DFT results

Task: estimate the PBEsol result for a (100)-oriented surface of CsLi₂Sb (Pmmn) (19.1 Å slab).
Answer: CBM depth below vacuum 2.46 eV

Q: What does r2SCAN+rVV10+SOC give for the (010) surface of Mg5CdS6 (C2/m) (5.5 Å film) (remark: doubtful: it includes the strain energy of another functional's geometry)?
A: The surface energy is 1.29 J m⁻².

Q: What does HSE06 give for CsCO (I4/mmm)?
A: The calculated band gap is 3.57 eV.

Q: What does LDA give for a (001)-oriented surface of CdSnGe₂O₆ (C2/c) (5.3 Å slab)?
A: The CBM depth below vacuum is 4.19 eV.

Task: estimate the HISS result for Ti₃SiGe₅ (C2).
Answer: density of states N(E) averaged over approximately EF ± 0.4 eV 0.310 states/eV per atom and TiSi₂–TiGe₂ mixing energy (P6222 endmembers as reference) 11.16 meV atom⁻¹

Task: estimate the AM05 result for Sn₃SiGe (Imm2).
Answer: density of states N(E) averaged over approximately EF ± 0.4 eV 0.102 states/eV per atom

Task: estimate the mBEEF result for a (010)-oriented surface of PtSeTe (C2/m) (4.0 Å slab).
Answer: density of states N(E) averaged over approximately EF ± 0.2 eV 0.424 states/eV per atom

Q: What does PBEsol give for Sb substituting for Au in A15 Ta3Au (Pm-3n) (1 in 16)?
A: The density of states N(E) averaged over approximately EF ± 0.4 eV is 1.069 states/eV per atom.

Q: What does r2SCAN give for Ga substituting for Si in Sc2Ni2Si (Immm) (16.7% Ga)?
A: The lattice parameter a is 3.940 Å, the b-axis lattice constant is 4.992 Å, the lattice parameter c is 7.799 Å, the mean dopant-site bond length (CN = 4) is 2.410 Å and the ΔV/V (per-atom volumes) is 0.538 %.

Task: estimate the rev-vdW-DF2 result for IrSn (P-3m1).
Answer: density of states N(E) averaged over approximately EF ± 0.4 eV 0.445 states/eV per atom

Q: What does PBEsol give for a (110)-oriented surface of WMnFeAl (F-43m) (4.1 Å slab)?
A: The vacuum work function is 4.85 eV.

Q: What does PBEsol+D3 give for the (100) surface of Mg2CdSe2Te (Cmc21) (6.5 Å film)?
A: The calculated Eg (direct) is 2.548 eV.

Q: What does HISS give for PtZn₇Ag (Fmm2)?
A: The mean atomic volume is 14.7 Å3/atom.

Q: What does r2SCAN+D3(BJ) give for a neutral In interstitial in InGaSSe (C2/m) (24-atom cell)?
A: The largest host-atom relaxation distance is 2.011 Å.

Task: estimate the PBEsol+DMFT result for a neutral interstitial B atom in Mo₅Cr₃N₈ (Pmm2) (simulation box of 32 atoms).
Answer: largest lasting magnetic moment of any d shell in the paramagnetic regime 0.900 μ_B and maximum instantaneous local moment of a d shell 2.115 μ_B

Q: What does LDA give for a nanosheet of ZrPt₂S₆ (C2/m) (1-layer-thick film)?
A: The CBM depth below vacuum is 5.05 eV.